Computed values

Within r²SCAN, an In atom (bonded to 6 O; to 5 O without the defect; 1.72 Å from the defect) at an O vacancy (charge +2; the missing O was bonded to 3 In and 1 Ga; nearest metals In at 1.7 Å, Ga at 2.5 Å, In at 2.5 Å, In at 2.6 Å and Zn at 3.0 Å) in a-InGaZnO<sub>4</sub> at a low density of 5.53 g/cm³ (remark: such values missed their lab check, which had only other elements; a learned potential made the glass; includes a lasting rearrangement of the glass) is found to have a C_Q (e²qQ/h) of ¹¹⁵In of -226 MHz and a quadrupole asymmetry parameter η of 0.38.